DFT results

## WMoO$_6$ (space group P2$_1$)
PET-MAD-S 1.6 (machine-learned potential) results
remark: doubtful: this method may have relaxed the cell to another structure than the given one
shear modulus (VRH average): 42.13 GPa
E$_{VRH}$: 105.1 GPa
Poisson's ratio (Hill): 0.248
polycrystalline longitudinal sound velocity: 4.695 km/s
polycrystalline shear wave velocity: 2.719 km/s
θ$_D$ from elastic constants: 375.6 K

## Pb$_2$ZrTiO$_6$ (space group P4/mmm)
MACE-MPA-0 (machine-learned potential) results
shear modulus (VRH average): 78.98 GPa
E$_{VRH}$: 204.6 GPa
C$_{11}$: 272.3 GPa
C$_{12}$: 122.6 GPa
C$_{13}$: 105.8 GPa
C$_{33}$: 283.2 GPa
observed: PbZr0.5Ti0.5O3 (alloy): shear modulus = 30 GPa (ceramic, sample possibly porous)

## HfTiSi$_2$O$_8$ (space group I$\bar{4}$m2)
GGA-PBE results
shear modulus (VRH average): 101.7 GPa
E$_{VRH}$: 262.8 GPa
C$_{11}$: 374.5 GPa
C$_{12}$: 69.44 GPa
C$_{13}$: 149.8 GPa

## MgNi3O4 (space group R-3m)
PET-OMat-S (machine-learned potential) results
shear modulus (VRH average): 92.05 GPa
E$_{VRH}$: 233.7 GPa
C$_{11}$: 288.2 GPa
C$_{12}$: 105.9 GPa
C$_{13}$: 112.3 GPa
C$_{33}$: 282.4 GPa